DFT results

When Cs2MgPbTe4 (space group I-42m) is calculated with DD-r2SCANH, the calculated min. direct gap is 1.692 eV.
We ran PET-OMat-S (machine-learned potential) on Al1 Ga1 N3 Sc1 (space group #156) (remark: without LO-TO splitting) and found that its highest-frequency Γ mode without LO–TO splitting is 680 cm-1.